Calculated properties

formula; case; functional; force on molybdenum directed back towards the surface at 134.95 fs [eV/Å]; force on molybdenum directed back towards the surface at 176.72 fs [eV/Å]; force on molybdenum directed back towards the surface at 229.45 fs [eV/Å]
initially adsorbate-free Mo(110) slab with H added at an areal density of 10.7 nm⁻²; recoil ejection of Mo from the surface, kick along the outward normal to Mo, 10 Mo-Mo and 3 Mo-H bonds to the surface, 1.06 Å below the highest atom, 0.84 nm² cell at 0 K, one trajectory at 8.651 eV recoil; r²SCAN molecular dynamics; 0.94; 0.51; 0.22